First-principles data

1. RbSb2(PO4)(SO4)2 (P-1): r2SCAN C45 -1.9 GPa, C46 -0.1 GPa, C56 -5.7 GPa
2. Ti3NiC (Cmcm, orthorhombic): r2SCAN C44 79.6 GPa, C55 93.5 GPa, C66 89.6 GPa
3. Ba3Sr2Pd (Immm, orthorhombic): r2SCAN C11 23.3 GPa, C12 8.7 GPa, C13 3.5 GPa, C22 24.9 GPa, C23 8.3 GPa, C33 23.0 GPa
4. C8H10CdCl2N4 (Pc, monoclinic): r2SCAN+rVV10 C11 27.6 GPa, C12 11.4 GPa, C13 9.3 GPa, C22 25.9 GPa, C23 16.3 GPa, C33 16.9 GPa
5. body-centered cubic metallic lead: r2SCAN (remark: elastically unstable) C11 27.6 GPa, C12 52.3 GPa, C44 17.0 GPa
6. ZrB (Pnma): r2SCAN C11 351 GPa, C12 72.4 GPa, C13 106 GPa, C22 423 GPa, C23 87.6 GPa, C33 292 GPa
7. dimolybdenum phosphide (P21/m, monoclinic): r2SCAN C46 1.2 GPa
8. FeZrTe (F-43m): r2SCAN C11 301 GPa, C12 70.9 GPa, C44 64.9 GPa
9. CaMoO3 (P21/c, monoclinic): r2SCAN+U C46 1.5 GPa
10. RbKAgBi (Amm2): r2SCAN+rVV10 C11 28.0 GPa, C12 6.4 GPa, C13 17.9 GPa, C22 35.7 GPa, C23 9.4 GPa, C33 31.0 GPa
11. MgCo3Ga2 (P4/mmm): r2SCAN C11 189 GPa, C12 78.4 GPa, C13 65.6 GPa, C33 188 GPa, C44 107 GPa, C66 113 GPa
12. Ti5CuGa4 (P4/mmm, tetragonal): r2SCAN C11 220 GPa, C12 66.8 GPa, C13 97.1 GPa, C33 195 GPa, C44 112 GPa, C66 55.8 GPa
13. Y3Zn2In (P4/mmm): r2SCAN C11 95.0 GPa, C12 43.5 GPa, C13 53.6 GPa, C33 90.1 GPa, C44 52.8 GPa, C66 50.9 GPa
14. LaIrO5 (P-1, triclinic): r2SCAN C11 101 GPa, C12 64.3 GPa, C13 33.4 GPa, C22 159 GPa, C23 52.0 GPa, C33 118 GPa
15. SrNi3B (Imma, orthorhombic): r2SCAN C44 52.3 GPa, C55 76.4 GPa, C66 43.4 GPa
16. MgHgTe2 (P3m1): r2SCAN+rVV10 C11 59.1 GPa, C12 35.1 GPa, C13 27.1 GPa, C33 67.0 GPa, C44 10.3 GPa, C14 0.2 GPa